## vacuum-separated ZrO2 (101) slab containing 6 cation planes and constructed from the tetragonal structure (space group P42/nmc), indexed on a 3.6 × 3.6 × 5.2 Å cell, 1×2 cell, bare, doped with 2 Y for Zr and 1 O vacancy per 91 Å² cell, dopants in the outermost cation layer
one-shot HSE06 on r²SCAN+rVV10 orbitals and geometries results
remark: the same calculation in r2SCAN+rVV10 missed its lab check
segregation energy from the film's middle (negative if favorable): -0.849 eV per Y

## gas-phase dissociative electron attachment e⁻ + SiH3(iPr-amd) → SiH3⁻ + iPr-amd, iPr-amd: N,N'-diisopropylacetamidinato
ωB97M-V//ωB97X-D3(BJ) results
remark: not checked against measurements
thermochemical threshold energy at 0 K: 2.48 eV